SrMg2TeO6 (space group C2/m, no. 12) (temperature: 300) was studied in Boltzmann equation in PET-MAD, on a structure that the potential relaxed and DFT didn't, where its average κL at 300 K (MLIP, BTE) equals 7.71 W/m-K, its lattice thermal conductivity (LTC) along the highest-LTC direction, MLFF-based BTE, 300 K equals 9.93 W/m-K, its κL along the lowest-κ direction at 300 K (MLIP, BTE) equals 5.63 W/m-K, its ratio of κL along the most conductive direction to that along the least conductive at 300 K (Boltzmann transport, ML interatomic potential) equals 1.76, its average isotopically pure lattice thermal conductivity at 300 K (BTE, machine-learning potential) equals 7.84 W/m-K and its mode-averaged relative phonon linewidth ⟨Γ/ω⟩ (MLFF + BTE, 300 K) equals 1.45 %.

ordered Au2Ga0.4Al6.6N7 (space group P3m1, no. 156) was studied in r2SCAN, where its mass density equals 6.34 g/cm^3, its energy above the convex hull of competing phases equals 26 meV/atom, its E_coh per atom equals 5.43 eV atom⁻¹ and its electronic density of states at the Fermi level N(EF) equals 0.04 per eV per atom.

NbSi2N4 (space group P63/mmc) was studied in r2SCAN with the gap of HSE06, with independent particles, where its imaginary part of the film's refractive index at 248 nm equals 0.73 and its film RI at 248 nm equals 2.64.

Within r2SCAN+rVV10, La2Ac4O6Te3 (space group Fmmm, no. 69) is found to have a mass density of 7.80 g/cm^3, an energy above the convex hull of competing phases of 4 meV/atom and an E_coh per atom of 6.55 eV atom⁻¹.

Within r2SCAN, La2Pd2O5 (space group P42/m, no. 84) is found to have a theoretical energy gap of 1.47 eV.

Cr23C6-type Fe23B6 (space group Fm-3m) was studied in r2SCAN, where its theoretical energy gap equals 0.00 eV.

Tl2CdSiTe4 (space group I-42m, no. 121) was studied in HSE06, where its theoretical energy gap equals 1.21 eV.

cubic gallium monoarsenide (temperature: 300, mass of: As, mass: 31.0) was studied in Boltzmann equation in r2SCAN+rVV10, with As's mass set to 31, where its wave-like tunneling fraction of the lattice thermal conductivity at 300 K from the Boltzmann transport equation in r2SCAN with the mass of one element altered equals 0.35 %, its four-phonon scattering fraction for heat-carrying modes at 300 K from the Boltzmann transport equation with r2SCAN and an altered atomic mass for one element equals 21.3 %, its phonon mean free path at 50% cumulative lattice thermal conductivity at 300 K (BTE, r2SCAN, one element's mass changed) equals 672.1 nm, its BTE-calculated LTC along the a axis at 300 K using r2SCAN with one element assigned a different mass equals 89.87 W/m-K, its r2SCAN lattice thermal conductivity κ_lat in the b direction at 300 K from the Boltzmann transport equation with one element's mass altered equals 89.87 W/m-K and its r²SCAN Boltzmann transport lattice thermal conductivity κ_lat along c at 300 K with an artificial mass for one element equals 89.87 W/m-K.

Ca2Ru2O7 (space group Ima2) was studied in HSE06, on the structure from r2SCAN, where its high-frequency dielectric constant ε∞ equals 7.44.

Sn4O7 (space group P2/m, no. 10) (temperature: 300) was studied in r2SCAN, where its 4-phonon to total scattering rate ratio for heat-carrying modes (phonon BTE, r2SCAN, 300 K) equals 5.0 % and its MFP below which phonons contribute 50% of κ_lat at 300 K (r²SCAN, BTE) equals 41.5 nm.

Sn8Si4TeSe5S10 (space group P1) was studied in r2SCAN, where its mass density equals 4.18 g/cm^3, its energy above the convex hull of competing phases equals 42 meV/atom and its E_coh per atom equals 3.72 eV atom⁻¹.

Within r2SCAN, Ho4CSe3 (space group Cmmm, no. 65) is found to have a G of 62 GPa and a modulus of elasticity in tension of 152 GPa.

InSnTaO6 (space group P42nm, no. 102) (temperature: 300) was studied in Boltzmann equation in the hybrid HSE06, where its average κL at 300 K (HSE06, BTE) equals 16.36 W/m-K, its lowest principal lattice thermal conductivity (LTC) at 300 K from an HSE06 phonon BTE calculation equals 16.10 W/m-K, its κph anisotropy ratio (max/min, 300 K, HSE06-BTE) equals 1.05, its HSE06-BTE average phonon linewidth normalized by frequency at 300 K equals 1.45 % and its κC/(κP + κC) at 300 K (phonon BTE, HSE06) equals 3.60 %.

Within r2SCAN, LiZn2Ge (space group F-43m) is found to have an average volume per atom of 15.1 Å³/atom.

Within linear response in r2SCAN, Tc5Si3 (space group P4/mmm, no. 123) (spin-orbit: if heavy) is found to have an electron-phonon coupling strength of 0.51.

BiTaSe2 (space group P-6m2) was studied in r2SCAN+rVV10, where its total magnetic moment per atom equals 0.00 μB per atom.

The (111) surface of Rh2Te (space group Fm-3m) was studied in PBEsol, where its γ_surf equals 1.02 J/m².

TiW2Tc (space group Pmma, no. 51) was studied in r2SCAN, where its total magnetic moment per atom equals 0.00 μB per atom.

Within Meep, on r2SCAN, Sc3SiN2 (space group P63/mmc, no. 194) is found to have a wire-grid polarizer extinction ratio at 365 nm of 17.9 dB and a transmission of the wire grid at 365 nm of 64 %.

Within linear response in r2SCAN, barium silicide (space group I41/amd, no. 141) (spin-orbit: if heavy) is found to have an electron-phonon coupling strength of 0.48.

Within HSE06+D3, LiAgAl2Se4 (space group I-4, no. 82) is found to have an average volume per atom of 22.8 Å³/atom.

The (01-12) surface plane of Th2Pa2O9 (space group P-3m1, no. 164) was studied in r2SCAN, where its γ_surf equals 1.03 J/m².

Within r2SCAN+rVV10, NaP4N7 (space group C2/c) is found to have a total magnetic moment per atom of 0.00 μB per atom.

The (010) surface of Ti5Sn2H8 (space group Cmmm) was studied in r2SCAN, where its γ_surf equals 0.30 J/m².